Computed values

With DFT (r2SCAN), we obtain for In3GaN4 (Pm) (+2.4% shear strain between [010] and [100]) a total energy per atom referenced to zero strain of 1.500 meV atom⁻¹ and a τ_shear of 1.372 GPa.
Calculations on Cu3Au-type MnNi3 with vdW-DF-cx yield a calculated E_gap of 0.00 eV. Measurements on it find a band gap of 0 eV (ordered fcc, metallic, no gap).
Calculations on Hg2FI (I4mm) with DFT (PBEsol) (remark: without LO-TO splitting) yield a maximum zone-center phonon frequency (no LO-TO splitting) of 392 1/cm.
Calculations on monoclinic Hf3Ta3BC5 (Cm) (+1.6% biaxial strain in the (001) plane) with PET-OMat-S (machine-learned potential) yield a mean atomic volume of 12.3 A^3/atom.